With r2SCAN meta-GGA, we obtain for tetragonal La₂ReO₅ (I4/m, no. 87) (spin-paired calculation) a volume of 15.1 Å³ per atom.

With r2SCAN meta-GGA, we obtain for orthorhombic YThCo₃ (Immm, no. 71) a volume of 20.2 Å³ per atom.

Calculations on PdHfF6 (R-3) with r2SCAN meta-GGA yield a formation energy of -3.04 eV per atom.

With r2SCAN+rVV10, we obtain for Zn3O2(CO3) (Cm) (no spin) a calculated least direct gap of 1.96 eV.

With r2SCAN meta-GGA, we obtain for Sr6CoRuSi (Cmcm) a formation energy of -0.11 eV per atom.

Calculations on Sr6ZrTi3Tc2O18 (P21/c) with r2SCAN+U yield a largest atomic moment of 1.56 μB, a magnetisation of 0.00 T and a lead of parallel spins over the best other order of -62 meV per magnetic atom.

Calculations on triclinic CrWF₇ (P1̄, no. 2) with r2SCAN+U+rVV10 yield a formation energy of -2.81 eV per atom.

Calculations on CrNbN (P4/nmm) with r2SCAN meta-GGA yield a calculated band gap of 0.00 eV.